Calculations on TaVO5 in P2/m (external pressure of 10 GPa) with LDA yield a harmonic average of the effective mass of holes over crystal directions of 2.002 m_e.
With PW91, we obtain for Ga5AlAs6 in P3m1 a harmonic average of the effective mass of holes over crystal directions of 0.104 m_e.
With r²SCAN, we obtain for NaNbN2 in R-3m ((0001)-plane biaxial strain: +3%, cell clamped out of plane) (remark: doubtful) a harmonic average of the effective mass of holes over crystal directions of 0.332 m_e.
Calculations on ordered InTe0.25Se0.5S0.25 in R3m (biaxial ε∥ = -1.5%, (0001) plane) with PBE+D3(BJ) yield a harmonic average of the effective mass of holes over crystal directions of 0.356 m_e, an energy difference ΔE with respect to the unstrained lattice of 3.186 meV/atom and an average of the two in-plane principal stresses (tension taken as positive) of -1.149 GPa.